{"formula": "ordered Ga0.5Al0.5P0.875As0.125", "sg": "Cm", "xc": "HSE06 hybrid DFT", "theoretical largest spacing between adjacent energy levels near the Fermi level [eV]": 2.151, "theoretical energy gap between occupied and unoccupied states [eV]": 2.151}
{"formula": "Sc3As2Te", "sg": "P63/mmc", "case": "neutral arsenic vacancy defect (VAs), 48-atom cell", "xc": "GGA-PBEsol", "electronic DOS in a window of about ±0.4 eV centered on the Fermi energy [states/eV per atom]": 0.361}